{"formula": "SnAt2", "sg": "P63mc", "xc": "r2SCAN+rVV10", "electron band mass [m_0]": 0.22}
{"formula": "AgZnRhF6", "sg": "P-31c, #163", "xc": "DFT (r2SCAN)", "electron band mass [m_0]": 6.10}
{"formula": "ordered Rb0.2Na0.8Br", "sg": "C2/m, #12", "xc": "r2SCAN+rVV10", "electron band mass [m_0]": 0.35}
{"formula": "RbSrF3", "sg": "P4/mbm", "xc": "DFT (r2SCAN)", "electron band mass [m_0]": 0.53}